Simulation summary

Zn3Cd2MgO6 in Cm was studied in DFT-PBEsol (remark: doubtful: it includes the strain energy of another functional's geometry), where its ΔEf equals -1.51 eV per atom.
Within DFT-PBE, VMoS3Te in P3m1 is found to have a N(E) within ~0.4 eV of EF of 0.391 states/eV per atom, a spin polarization P close to the Fermi level of -28.96 % and a largest on-site spin moment of 0.693 μB.